First-principles data

r²SCAN gives hexagonal LaMg2P3Zn in P63/mmc a shear modulus of 39 GPa and an elastic modulus of 99 GPa. r²SCAN gives orthorhombic LiN2Nb in Pnma a total magnetic moment per atom of 0.00 μB per atom. r2SCAN+U predicts that Cr2TeO6 in P42/mnm has an elongation of the Wulff polyhedron of 1.18, an equilibrium morphology flatness of 1, a mean surface energy of the equilibrium morphology of 1.52 J/m2 and a 5 nm particle formation energy of -1.777 eV per atom. r²SCAN predicts that kesterite AgCuSe4SnZn has a cell volume per atom of 24.6 Å³ per atom. r²SCAN gives Na4US5 in I4/m a theoretical minimum direct band gap of 1.10 eV. HSE06 predicts that orthorhombic Ga3N3OZn in Pmn21 has a theoretical minimum direct band gap of 2.78 eV and a theoretical band gap including spin-orbit coupling of 2.78 eV. r²SCAN predicts that κ-alumina has a theoretical density of 3.77 g/cm^3, a ΔE vs. competing phases of 25 meV/atom and a cohesive energy Ec of 6.42 eV per atom. Experiment gives it a density of 3.72 g/cm³ (κ). Experiment gives Al2O3 (phase not stated) a cohesive energy of 6.33 eV per atom (atomization enthalpy at 298 K, from measured heats, thermochemical cycle). Slack's formula on r2SCAN's elastic constants predicts that scheelite YLF has a κ_lat at 300 K from Slack's equation of 2.4 W/(m·K). In the lab, it shows a thermal conductivity of 6 W/(m K) (laser rod material). r2SCAN+rVV10, against HSE06's band edges gives Ge_Te in trigonal As4GeTe7 in P-3m1 an energy of the defect's acceptor level (E_VBM = 0) of 0.09 eV and a distance of the deepest charge transition level from the closer band edge of 0.09 eV. r2SCAN+U gives tetragonal O4SnV in I41md a theoretical density of 5.90 g/cm^3 and a ΔE vs. competing phases of 40 meV/atom. r2SCAN+rVV10 gives the (001) surface of La2Ni2Ir in Immm (no spin) a surface energy per unit area of 1.15 J/m2. HSE06 predicts that monoclinic AgCa2O6Sb in P21/c has a theoretical bandgap of 2.56 eV.